Crystal, Space group, Functional, Remark, Top optical phonon [cm-1]
Cu2HgSiS3Se, Cm, r2SCAN, without LO-TO splitting, 493